Simulation summary

surface-hydroxylated m-HfO2(-111) (2.3 OH_t and 2.3 OH_br per nm²), Cl atom (bonded to Hf of the surface; accepting an H bond from O) of reacted SiMe2Cl2 (split into C2H6ClSi (on Hf and O) and Cl (on Hf)), coverage 0.76 per nm²
functional: r2SCAN ΔSCF on r2SCAN+rVV10 geometries
remark: its lab check passed, but had no case like this; other products may be lower
EB(Cl 2p3/2) (adsorbate-free surface E_vac = 0, calibrated to one experimental line): 202.91 eV

TiN(001)/a-Ta2O5/TiN(001) stack with 5.2 excess O nm⁻² and an interstitial N, 0.8 Å from the electrode's outer plane at interface 1, 8.6×10¹³ per cm²
functional: LAK
remark: one site in one model; not checked against measurements
formation energy with EF at the electrode Fermi level, relative to N2 molecules: 2.00 eV

Ni [Fm-3m, no. 225], one iodine atom captured by a single vacancy, ferromagnetic, vacancies in equilibrium, under 1 bar of I2, if no compound forms
functional: PBEsol on rescaled RPBE geometries
remark: not checked against measurements
log10 of the equilibrium concentration of dissolved I in atoms per host atom at 100 °C: -31.1
log10 of the equilibrium concentration of dissolved I in atoms per host atom at 400 °C: -19.3
log10 of the equilibrium concentration of dissolved I in atoms per host atom at 800 °C: -13.8

bond scission in a free W(PF3)4 molecule to form W(PF3)3 and PF3
functional: r2SCAN-D4//ωB97X-D3(BJ)
remark: not checked against measurements
ΔE_diss(0 K): 1.91 eV